Within r2SCAN+SOC, a Sn_{As} center in cubic Th4AsP3 in Im-3m (1 in 4) is found to have a density of states within about 0.4 eV of the Fermi level of 0.690 states/eV per atom.